Computed values

Q: What does HSE06 on r2SCAN+rVV10 geometries give for a slab model of the tetragonal ZrO$_2$ (112) surface (P42/nmc, free-standing, 8 cation layers) (pristine surface, indexed using lattice parameters 3.6, 3.6 and 5.2 Å) (remark: not checked against measurements)?
A: The relative energy of the parent bulk polymorph, referenced to bulk monoclinic P21/c is 95.3 meV per cation.

Task: estimate the r2SCAN-D4//ωB97X-D3(BJ) result for the gas-phase ion-pair formation e⁻ + TiCl(NMe2)2 → Ti(NMe2)2⁺ + Cl⁻ + e⁻ (remark: not checked against measurements).
Answer: thermochemical reaction threshold ΔE(0 K) 7.33 eV

Task: estimate the RPBE//rev-vdW-DF2 result for SiBr$_4$* → SiBr$_3$* + Br* on the Si-terminated NbSi$_2$(10$\bar{1}$2) surface (remark: the reactant is unbound in this method, so this means little).
Answer: intrinsic activation energy of the surface step, from the adsorbed reactant 0.55 eV

Task: estimate the RPBE on rescaled rev-vdW-DF2 geometries result for Pt_Ti in C49-TiSi$_2$(021) (Si termination, site depth 4.5 Å) (axes a < c < b, Pt relaxes off the site) (remark: the same calculation in rev-vdW-DF2 missed its lab check on pure metals; the real surface would probably be partly covered by its own adatoms).
Answer: substitution energy of Pt for Ti relative to bulk Pt and bulk Ti 2.23 eV

Q: What does transition-state theory on HSE06-D3(BJ)//r2SCAN+rVV10 with a ωB97M-V cluster correction give for the reaction N-H* + SiH3(NMe2) → N-SiH3* + HNMe2 (first ligand exchange) on β-Si$_3$N$_4$(0001) surface with 6.0 NH$_2$/nm² and 6.0 NH/nm² (slab area 1.50 nm² per cell) (remark: r2SCAN+rVV10 missed its lab check on barriers)?
A: The log10 of the barrier-crossing rate in s⁻¹ per vacant site from the gas phase at 100 °C and 1 Torr is -10.6, the log10 of the barrier-crossing rate in s⁻¹ per vacant site from the gas phase at 200 °C and 1 Torr is -8.3, the log10 of the barrier-crossing rate in s⁻¹ per vacant site from the gas phase at 300 °C and 1 Torr is -6.8, the log10 of the barrier-crossing rate in s⁻¹ per vacant site from the gas phase at 400 °C and 1 Torr is -5.7, the log10 surface reaction rate constant (s⁻¹, from the adsorbed state, 100 °C) is -3.9 and the log10 surface reaction rate constant (s⁻¹, from the adsorbed state, 200 °C) is -0.6.

Q: What does RPBE//rev-vdW-DF2 give for the CH$_2$CHCH$_2$/NiSi(010) adlayer (Ni/Si-terminated substrate, axes b < a < c) (cell cross-section 1.16 nm^2) (remark: not checked against measurements; lies above a mixture of thinner and denser layers in rev-vdW-DF2)?
A: The average formation energy per adsorbed species at 6.1 per square nanometre, relative to CH$_4$ and H$_2$ in the gas phase is 3.95 eV.

Q: What does r2SCAN give for the polar Pca2₁ phase of Hf$_{0.5}$Zr$_{0.5}$O$_2$ with 3.12 cat.% Ba and compensating vacancies on 1.56% of O sites ((001) film, +2% biaxial strain, Zr$_{16}$Hf$_{15}$BaO$_{63}$ SQS cell, single domain, axis 1 = long axis, axis 3 ∥ P (fluorite reference)) (remark: not checked against measurements)?
A: The piezoelectric coefficient e$_{33}$ is -2.23 C/m2, the piezoelectric coefficient e$_{31}$ is -3.91 C/m2, the piezoelectric coefficient e$_{32}$ is -2.43 C/m2, the piezoelectric coefficient e$_{15}$ is -0.74 C/m2 and the piezoelectric coefficient e$_{24}$ is 0.29 C/m2.

Task: estimate the r2SCAN-D4//PBE0-D3(BJ) result for the gas-phase reaction Cu(hfac)2(NH2Me) → Cu(hfac)2 + MeNH2 (hfac: hexafluoroacetylacetonato) (remark: this method missed its lab check).
Answer: enthalpy of bond dissociation at 298 K 72.8 kJ/mol

Task: estimate the r2SCAN result for B on Be's site next to interstitial H in wurtzite BeO in P63mc (charge -2, C1 symmetry, local vibrational mode: the 2nd highest of 3, a bend or wag of H across its bond to B).
Answer: ¹⁶O → ¹⁸O isotope shift of the harmonic frequency for an O atom 1.57 Å from the defect B atom -2.6 1/cm

Task: estimate the HSE06-D3(BJ)//r2SCAN+rVV10 result for the reaction Ga(C2H5)3(g) + H* → Ga(C2H5)2* + C2H6(g) (exchange with a surface group; the molecule's C atom bonds to the surface group's H atom, and the rest of the molecule stays on the surface) at a surface P atom on H-passivated InP(001) with a 2×2 reconstruction (dimers with one H each, 1.39 nm² simulation cell) (remark: not checked against measurements).
Answer: activation barrier relative to the adsorbed state 0.95 eV, saddle-point energy relative to the separated reactants -0.51 eV and backward barrier from the adsorbed products 1.17 eV

Q: What does r2SCAN give for Ru at the Σ7 (321)[$\bar{1}$11] symmetric tilt grain boundary in bcc Mo (most open Mo substitutional site, solute coverage 1/0.93 nm⁻²) (remark: this method missed its lab check)?
A: The dopant or impurity segregation energy, bulk Mo substitutional site as zero (negative if trapped) is -0.23 eV.

Task: estimate the LAK on r2SCAN geometries result for a Ga atom (neighbours O at 1.80, 1.86 and 1.89 Å; nearest metal Ga at 2.92 Å; 1.84 Å from the defect) with the most spin in its sphere at an O vacancy (charge +1; the missing O was bonded to 1 In and 3 Ga; nearest metals Ga at 1.8 Å, Ga at 1.8 Å, Ga at 2.3 Å, In at 2.8 Å and Ga at 3.1 Å) in amorphous In-Ga-O with In:Ga = 1:2 (remark: not checked against measurements; a learned potential made the glass; the isotropic part lacks core polarization; this form is never the stable one in HSE06).
Answer: ⁶⁹Ga isotropic hyperfine coupling constant 2187 MHz, smallest-magnitude principal value of the ⁶⁹Ga hyperfine tensor 2110 MHz, gallium-69 principal hyperfine parameter A of intermediate magnitude 2112 MHz and ⁶⁹Ga HFC tensor principal value of greatest magnitude 2340 MHz

Q: What does transition-state theory on HSE06-D3(BJ)//r2SCAN+rVV10 give for the reaction GeH4(g) → GeH3* + H* (dissociative adsorption; GeH3 goes to the P atom and H to the Ge atom) at the two atoms of one dimer (bare Ge and bare P) on 2×1 reconstruction of the clean Ge(001) surface (periodic surface cell, 2.56 nm²) (remark: r2SCAN+rVV10 missed its lab check on barriers; its electronic state is in doubt)?
A: The log10 r (r in s⁻¹ per free site), from the gas phase at 1 Torr and 300 °C is 1.5, the log10 r (r in s⁻¹ per free site), from the gas phase at 1 Torr and 400 °C is 1.7 and the log10 r (r in s⁻¹ per free site), from the gas phase at 1 Torr and 500 °C is 1.8.

Q: What does r2SCAN give for a Ta$_\text{i}$ center in GaN (remark: the guest may have taken a host atom's site)?
A: The shortest Ta–N separation, defect charge +4 is 1.96 angstrom, the shortest Ta–N separation, defect charge +3 is 1.97 angstrom and the shortest Ta–N separation, defect charge +2 is 2.00 angstrom.

Task: estimate the r2SCAN result for a Fe$_\text{i}$ center in ordered Hf$_{0.5}$Zr$_{0.5}$O$_2$ in P$\bar{1}$, #2 (chemically ordered alloy) (remark: a lower state may be missing).
Answer: number of unpaired electrons (q = +4) 4, number of unpaired electrons (q = +3) 3, number of unpaired electrons (q = 0) 2, number of unpaired electrons (q = -1) 1, number of unpaired electrons (q = -2) 0.0 and local magnetic moment on the Fe atom in charge state +4, within its PAW sphere 3.12 Bohr magnetons

Task: estimate the PBEsol (partly with r2SCAN force constants) + T-matrix and Boltzmann transport result for a C$_\text{i}$ center in AlN (charge -2, defect conc. 1E20 cm-3, w/o free-carrier scattering) (remark: the same calculation in r2SCAN missed its lab check on dopants that give free carriers; the defect's scattering is probably a little low; from a small supercell, whose images affect the defect strongly).
Answer: ⟨τ$_{ph}$-def⁻¹⟩ at 2 THz 1.9 ns⁻¹, ⟨τ$_{ph}$-def⁻¹⟩ at 3 THz 12 ns⁻¹, ⟨τ$_{ph}$-def⁻¹⟩ at 4 THz 51 ns⁻¹, ⟨τ$_{ph}$-def⁻¹⟩ at 6 THz 200 ns⁻¹, ⟨τ$_{ph}$-def⁻¹⟩ at 8 THz 150 ns⁻¹ and ⟨τ$_{ph}$-def⁻¹⟩ at 12 THz 140 ns⁻¹